Computed values

With transition-state theory on r2SCAN+rVV10 with PBEsol's prefactor, we obtain for a single Pd adatom at a B step (with a triangular microfacet) of Rh(111) (remark: this method missed its lab check on barriers; the slab's magnetism may be an artefact) a rate per path of hopping on the terrace (25 °C) of 5.8e+09 s⁻¹, a rate per path of hopping on the terrace (100 °C) of 1.8e+10 s⁻¹ and a rate per path of hopping on the terrace (250 °C) of 6.7e+10 s⁻¹.

With r2SCAN, we obtain for Zn on Ga's site next to interstitial Li in wurtzite GaN in P63mc (charge 0) (remark: such values missed their lab check) an initial-state N 1s binding-energy shift from the perfect crystal (one atom 1.7 Å from the defect's centre) of -0.23 eV, an initial-state N 1s binding-energy shift from the perfect crystal (mean over 2 atoms 2.0 Å from the defect's centre) of -0.29 eV, an initial-state N 1s binding-energy shift from the perfect crystal (mean over 2 atoms 2.9 Å from the defect's centre) of 0.22 eV, an initial-state N 1s binding-energy shift from the perfect crystal (one atom 3.0 Å from the defect's centre) of -0.46 eV and an initial-state N 1s binding-energy shift from the perfect crystal (one atom 3.1 Å from the defect's centre) of 0.15 eV.

With DD-r2SCAN, we obtain for a tin-on-zinc substitution (Sn(Zn)) in ZnSe (net spin moment: 0 μB for charge +2, 1 μB for charge +1) (remark: such values missed their lab check) a relaxation energy (charge +2, from the geometry of charge +1) of 0.53 eV, a Huang Rhys factor (charge +2, from the geometry of charge +1) of 24, an effective phonon energy (charge +2, along the +2/+1 configuration coordinate) of 22 meV, a relaxation energy (charge +1, from the geometry of charge +2) of 0.57 eV, a Huang Rhys factor (charge +1, from the geometry of charge +2) of 27 and an effective phonon energy (charge +1, along the +2/+1 configuration coordinate) of 21 meV.

With G0W0@ωB97X-D3(BJ)//ωB97X-D3(BJ), we obtain for gaseous CoCp(PF3) (name: (cyclopentadienyl)(trifluorophosphine)cobalt) (remark: not checked against measurements) a binding energy of occupied level 13 (counted from the highest, with levels of like energy grouped) of 12.6 eV, a binding energy of occupied level 14 (counted from the highest, with levels of like energy grouped) of 12.9 eV, a binding energy of occupied level 15 (counted from the highest, with levels of like energy grouped) of 13.1 eV, a binding energy of occupied level 16 (counted from the highest, with levels of like energy grouped) of 13.1 eV, a binding energy of occupied level 17 (counted from the highest, with levels of like energy grouped) of 13.8 eV and a binding energy of occupied level 18 (counted from the highest, with levels of like energy grouped) of 13.8 eV.

With r2SCAN, we obtain for a Ga atom (bonded to 4 O; 3.50 Å from the defect) at an O vacancy with one H 2.1 Å away (charge -1; as H on metal; the missing O was bonded to 1 In and 2 Ga; the metals nearest to the vacant site are Ga at 1.6 Å, Ga at 1.6 Å, In at 2.3 Å, Ga at 3.5 Å and Ga at 3.8 Å) in amorphous indium gallium zinc oxide with an atomic ratio of In:Ga:Zn = 2:3:1 (remark: not checked against measurements; a learned potential made the glass; metals trap two of the electrons, and in HSE06 such forms are almost never as stable as charge +1; without the cell's charged background, about 0.2 eV higher per unit of positive charge; with the core hole its sign may differ) an initial-state Ga 1s binding-energy shift (relative to its element's mean in the defect-free film) of 0.11 eV and an initial-state Ga 1s binding-energy shift (relative to the same atom without the defect) of 0.00 eV.

Calculations on P63mc 4H-SiC with 6.25% Pb occupancy of the C sublattice (3.0×10²¹ cm⁻³) (periodic supercell, dopant charge state q = 0, h site next to 4 Si, undoped r2SCAN cell parameters, site point group 3m, SOC not included) with HSE06 on r2SCAN geometries (remark: not checked against measurements; the structure may be peculiar to so small a cell; another form is close in energy, and other methods may prefer it; the doped cell is a semimetal) yield a shift on doping of the lowest level into which the valence band edge splits of -0.354 eV, a spectral weight of the lowest level into which the valence band edge splits of 70 %, a shift on doping of the second-lowest level into which the valence band edge splits of 3.813 eV and a spectral weight of the second-lowest level into which the valence band edge splits of 11 %.

Calculations on a Zn atom (with a share of the trapped electrons; neighbours O at 1.91, 1.96 and 2.37 Å; nearest metal Zn at 2.43 Å; 1.7 Å from the defect) at an O vacancy (charge 0; the missing O was bonded to 4 Zn; nearest metals Zn at 1.6 Å, Zn at 1.7 Å, Zn at 1.8 Å, Zn at 2.5 Å and In at 3.0 Å) in amorphous In-Zn-O with In:Zn = 1:5 with r2SCAN (remark: a learned potential made the glass; it may ionize in a larger cell) yield a gain of s electrons in the atom's sphere (relative to the same atom without the defect) of 0.07.

Calculations on a subsurface N interstitial at the Mo(321) stepped surface (N coverage 5.4 atoms/nm² (3 per cell), most weakly bound atom at its most stable site 2.15–4.3 Å below the surface, the rest staying adsorbed) with BEEF-vdW on rescaled rev-vdW-DF2 geometries (remark: the same calculation in rev-vdW-DF2 missed its lab check on pure metals; a whole plane shifted sideways, so it may depend on the slab's size) yield an energy relative to N on the surface of 1.79 eV.

With r2SCAN+rVV10//rev-vdW-DF2, we obtain for cleavage of SiH3CH3* into SiH2CH3* + H* on a tetragonal MoSi2(112) slab terminated by Si and pre-covered by 4.0 N(CH3)2 per nm² (surface cell area 1.24 nm²) (remark: the same calculation in rev-vdW-DF2 missed its lab check on clean surfaces' barriers; the barrier may be too high, as the path starts above the reactants' lowest state; the saddle has no imaginary mode on a rigid slab; the barrier may be too low, as DFT didn't follow the whole path; it binds differently on the clean surface) an energy of the transition state less that on the clean surface, both relative to the gas of 0.60 eV.

Calculations on Ga-site Fe near the a-Al2O3/a-InGaZnO4 interface (a-InGaZnO4 side, 0.4 Å from interface 2, site with 5 O nearest neighbors) with r2SCAN (remark: one site in one model; one charge is only metastable; the glass itself may hold the carrier) yield a transition level above valence band of amorphous InGaZnO4 (0/-1) of 2.28 eV.

With r2SCAN, we obtain for a Zn atom (bonded to 5 O; 3.96 Å from the defect) at interstitial H (charge -1; as H on metal; nearest metals Zn at 1.7 Å, Zn at 2.0 Å, Zn at 2.4 Å, Zn at 2.5 Å and Zn at 2.9 Å) in amorphous Ga-Zn oxide (Ga:Zn = 1:5) (remark: not checked against measurements; a learned potential made the glass; usually not the lowest form at this charge; without the cell's charged background, about 0.2 eV higher per unit of positive charge; with the core hole its sign may differ) an initial-state Zn 1s binding-energy shift (relative to its element's mean in the defect-free film) of -0.32 eV and an initial-state Zn 1s binding-energy shift (relative to the same atom without the defect) of 0.05 eV.

Calculations on the aqueous-phase conversion of [Sn(C2H6O7P2)(OH)(H2O)]⁻ to [Sn(C2H4O7P2)(H2O)2]²⁻ with release of H⁺ (ligand, in any protonation state: 1-hydroxyethane-1,1-diphosphonate) with PBE0-D3(BJ)/SMD//B3LYP-D4 with no outer waters and a literature proton hydration energy (remark: the same calculation in ωB97M-V/SMD missed its lab check; the method's mean absolute error on like measurements is 4.1 log units) yield a pKa at 25 °C of 9.6.

With LAK on r2SCAN geometries, we obtain for an O atom (neighbours Zn at 1.96 Å (which has 4 O), In at 2.06 Å (5 O), Zn at 2.20 Å (4 O), In at 2.38 Å (6 O); 2.43 Å from the defect) at interstitial H (charge -1; as H on metal; nearest metals Zn at 1.7 Å, Zn at 2.0 Å, In at 2.0 Å, In at 2.8 Å and Zn at 3.3 Å) in amorphous In-Zn-O with In:Zn = 1:2 (remark: such values missed their lab check; a learned potential made the glass; it may ionize in a larger cell; usually not the lowest form at this charge) a quadrupole coupling C_Q of ¹⁷O of -3.46 MHz and a field-gradient asymmetry η of 0.41.

Calculations on the magnesium-hydrogen pair (Mg(Al)–H(i)) in AlN (charge -1, spin 1/2, about Cs symmetry, nucleus: Al with 4 N at 1.87 to 1.90 Å, 4.0 Å from the atom with the most spin) with DD-PBE0 on HSE06 geometries (remark: this charge is never the stable one) yield a quadrupole coupling eQVzz/h of ²⁷Al of 1.96 MHz and a net spin on the atom (in its Voronoi cell) of 0.010 electrons.

With PBEsol, we obtain for a single Ag adatom on monolayer h-BN under 1.5% of biaxial tension (remark: the same calculation in r2SCAN+rVV10 missed its lab check on metal adatoms) an adsorption energy from the free atom (negative if bound) of -0.153 eV.

Calculations on CH3I(ads) → CH3(ads) + I(ads) on Al/Cu-terminated θ-CuAl2(101) with optB88-vdW//rev-vdW-DF2 (remark: not checked against measurements) yield a reaction energy (each species adsorbed separately) of -1.71 eV.

Calculations on the reaction Zr(NMe2)4 → Zr(NMe2)3* + NMe2* (dissociative adsorption) on bare TiN(100) (1.16 nm² cell) with transition-state theory on r2SCAN+rVV10 (remark: this method missed its lab check on barriers; crowded by its periodic images; its electronic state is in doubt) yield a log10 of the rate constant of crossing the barrier in s⁻¹ (from the adsorbed state, 100 °C) of -2.4, a log10 of the rate constant of crossing the barrier in s⁻¹ (from the adsorbed state, 200 °C) of 0.8, a log10 of the rate constant of crossing the barrier in s⁻¹ (from the adsorbed state, 300 °C) of 2.9 and a log10 of the rate constant of crossing the barrier in s⁻¹ (from the adsorbed state, 400 °C) of 4.4.

Calculations on a primary knock-on phosphorus atom in GaP in F-43m (struck atom bonded to 4 Ga, 39.1 eV transferred, single event, 144 atoms per cell, 0 K, initial momentum along [0.32 -0.48 1], 26° off the direction to a bonded atom, Ga lying 2.1 Å downrange at a lateral offset of 1.0 Å) with RPBE on r2SCAN geometries (remark: not checked against measurements) yield an energy stored in the relaxed damage of 4.82 eV.

Calculations on an O atom (bonded to 2 In and 1 Zn; 3.02 Å from the defect) at interstitial H (charge +1; as a hydroxyl; nearest metals Zn at 2.5 Å, In at 2.6 Å, In at 2.7 Å, In at 3.1 Å and Zn at 3.1 Å) in amorphous In-Zn oxide (In:Zn = 2:1) with r2SCAN (remark: such values missed their lab check; a learned potential made the glass; includes a lasting rearrangement of the glass) yield a quadrupole coupling C_Q of ¹⁷O of 5.69 MHz and a field-gradient asymmetry η of 0.47.

With r2SCAN+rVV10//rev-vdW-DF2, we obtain for the reaction Al(CH3)* → Al* + CH3* on Al/Rh-terminated RhAl(110) precovered with 15.8 Al per nm² (surface cell area 1.01 nm²) (remark: this method puts whole depositions too far uphill; the surface itself rearranges) a reaction energy (each species adsorbed separately) of 0.45 eV.

With r2SCAN, we obtain for the lanthanum-strontium pair (La(Zr)–Sr(Hf)) in ordered Hf0.5Zr0.5O2 in Pc (atomically ordered alloy, global-minimum geometry for each charge state q) (remark: the supercell may bias an open shell's anisotropy; not checked against measurements) a lowest principal value of the elastic dipole (positive if it expands the crystal) (charge 0) of 27.3 eV, a middle principal value of the elastic dipole (positive if it expands the crystal) (charge 0) of 40.9 eV and a highest principal value of the elastic dipole (positive if it expands the crystal) (charge 0) of 47.6 eV.

Calculations on an ordered monolayer of the thiol C10H5F17S (R-SH → RS* + ½ H2, R = 1H,1H,2H,2H-perfluorodecyl) on Nb(110) (clean surface) (molecular coverage 3.26 nm⁻², 1 per periodic cell) with rev-vdW-DF2 (remark: this kind of calculation missed its lab check) yield a monolayer thickness (from the uncoated surface's top atom to the molecules', not counting H) of 13.7 Å.

With HSE06 on r2SCAN geometries, we obtain for a Zn atom (bonded to 4 O; 2.79 Å from the defect) at interstitial H (charge -1; as a hydroxyl; nearest metals Zn at 2.4 Å, Ga at 2.6 Å, Zn at 2.6 Å, Ga at 2.7 Å and Zn at 2.8 Å) in amorphous indium gallium zinc oxide with an atomic ratio of In:Ga:Zn = 1:1:4 (remark: such values missed their lab check; a learned potential made the glass; the structure isn't a minimum in HSE06; it may ionize in a larger cell; metals trap two of the electrons, and in HSE06 such forms are almost never as stable as charge +1; includes a lasting rearrangement of the glass) a quadrupole coupling C_Q of ⁶⁷Zn of 39.0 MHz.

Calculations on an Al atom (bonded to 6 O at 1.85 to 2.18 Å; 3.8 Å into the amorphous Al2O3 from the electrode's outer plane) in a stack of TaN(001)/a-Al2O3/TaN(001) stack with r2SCAN ΔSCF (remark: atoms' shifts narrowly missed their lab check; one small model of the interface; the stack has a lower, rebuilt form; the oxide's binding energies are probably too high) yield a core-level Al 2p binding energy (from the Fermi level, calibrated to one measured line) of 75.94 eV.

Calculations on the silicon-strontium pair (Si(Zr)–Sr(Zr)) in monoclinic ZrO2 (charge -1, spin 1/2, about C1 symmetry, nucleus: Zr with 7 O at 2.03 to 2.24 Å, 2.21 Å from the atom with the most spin) with r2SCAN on HSE06 geometries (remark: this charge is never the stable one) yield a quadrupole coupling eQVzz/h of ⁹¹Zr of 29.6 MHz and a net spin on the atom (in its Voronoi cell) of -0.008 electrons.

Calculations on a Zn atom (neighbours O at 1.84, 1.89 and 1.98 Å; nearest metal In at 3.09 Å; 2.76 Å from the defect) at an O vacancy (charge +2; the missing O was bonded to 2 In and 1 Zn; nearest metals In at 2.3 Å, Zn at 2.6 Å, Zn at 2.8 Å, In at 2.9 Å and Zn at 3.2 Å) in amorphous In-Ga-Zn oxide (In:Ga:Zn = 2:1:2) with LAK ΔSCF on r2SCAN geometries (remark: not checked against measurements; a learned potential made the glass; without the cell's charged background, about 0.2 eV higher per unit of positive charge) yield a core-level Zn 2p binding-energy shift (relative to its element's mean in the defect-free film) of 0.89 eV.

With B2GP-PLYP-D3(BJ)//ωB97X-D3(BJ), we obtain for the gas-phase dissociation SbCl3(SMe2) → SbCl3 + Me2S (remark: not checked against measurements) a bond dissociation energy at 0 K of 0.46 eV.

Calculations on the scandium-titanium pair (Sc(Hf)–Ti(Hf)) in m-HfO2 (charge 0, spin 1/2, about C1 symmetry, nucleus: Hf with 7 O at 2.05 to 2.23 Å, 2.23 Å from the atom with the most spin) with PBEsol on HSE06 geometries (remark: a lower, rearranged state exists; the isotropic part lacks core polarization) yield an isotropic ¹⁷⁷Hf hyperfine coupling a of -11.8 MHz and an axial ¹⁷⁷Hf hyperfine coupling b (A∥ = a + 2b) of -0.30 MHz.

With PBE0-D3(BJ)//ωB97X-D3(BJ), we obtain for the gas-phase abstraction Pt(CH3)3Cp + CH3 → Pt(CH2)(CH3)2Cp + CH4 (remark: the same calculation in ωB97M-V missed its lab check on transition metals' reaction enthalpies) a reaction enthalpy at 298 K of -23.6 kJ/mol.

With HSE06 (partly with r2SCAN force constants) + T-matrix and Boltzmann transport, we obtain for a potassium-on-gallium substitution (K(Ga)) in beta-Ga2O3 in C2/m (octahedral Ga site, -2 charge state, free-carrier scattering neglected, defect concentration 1×10²⁰ cm⁻³) (remark: the same calculation in r2SCAN missed its lab check on dopants that give free carriers; the defect's scattering is probably a little low; the longest shear waves are probably too slow) a mean phonon-defect scattering rate (1 THz) of 0.60 ns⁻¹.

With r2SCAN+rVV10//rev-vdW-DF2, we obtain for CH3NH on Al-terminated D0₂₃-ZrAl3(110) (remark: the same calculation in rev-vdW-DF2 missed its lab check) a formation energy (against CH4(g), NH3(g) and H2(g)) of -0.59 eV.

With ωB97X-D3(BJ), we obtain for the reactant complex (RC) for the ligand-exchange reaction RuHCl3 + BH3 → RuH2Cl2 + BH2Cl in the gas phase (multiplicity = 1) (remark: a ground state's spin is unsure) an entropy at 298 K and 1 bar relative to the separated reactants of -144.5 J/(mol K).